Simulation summary

amorphous HfO2 on an amorphous In3GaZn2O8 substrate, Hf atom (bonded to 5 O at 1.99 to 2.18 Å and 1 Zn at 3.06 Å; 2.0 Å from the defect's centre; at the interface) at an O vacancy (charge 0; 0.1 Å into the amorphous HfO2 from the interface) in a stack
functional: HSE06 ΔSCF
remark: atoms' shifts narrowly missed their lab check; one small model of the interface; the frozen core made Hf's shifts 21% too large in test molecules
ΔE_B(Hf 4f) relative to the same atom in the defect-free system: -0.27 eV

amorphous HfO2 on an amorphous InGaZn4O7 substrate, Hf atom (bonded to 6 O at 1.96 to 2.26 Å; 3.0 Å from the defect's centre; 3.0 Å into the amorphous HfO2 from the interface) at an O vacancy with added 2 H (charge +4; 1.8 Å into the amorphous HfO2 from the interface) in a stack
functional: r²SCAN ΔSCF on HSE06 geometries
remark: atoms' shifts narrowly missed their lab check; one small model of the interface; includes a wider rearrangement of the stack; the passivant doesn't stay bonded at the defect; the frozen core made Hf's shifts 21% too large in test molecules
ΔE_B(Hf 4f) relative to the same atom in the defect-free system: 0.92 eV